Calculated properties

Task: estimate the ωB97X-D3(BJ) result for gaseous Fe(CO)2(NO)2 (name: dicarbonyldinitrosyliron).
Answer: Hirshfeld charge on the Fe atom 0.09 e, Hirshfeld charge on each carbonyl ligand 0.06 e and Hirshfeld charge on each nitrosyl ligand -0.10 e

Task: estimate the ωB97X-D3(BJ) result for gaseous FeH2(CO)4 (name: tetracarbonyldihydridoiron).
Answer: Hirshfeld charge on the Fe atom -0.08 e, Hirshfeld charge on each H atom -0.03 e, least positive Hirshfeld charge on one carbonyl ligand 0.03 e and most positive Hirshfeld charge on one carbonyl ligand 0.04 e